crystal; symmetry; method; result
ScZrAl4; F-43m; r2SCAN; "interband ε2 (0.5 eV) 38; interband ε2 (0.75 eV) 29; interband ε2 (1 eV) 32; interband ε2 (1.25 eV) 34; interband ε2 (1.5 eV) 36; interband ε2 (2 eV) 37"
YCuGa; P-6m2; r2SCAN; "colour CIELAB (L*) 79; colour CIELAB (a*) -4; colour CIELAB (b*) 23; colour CIELAB (C*) 23"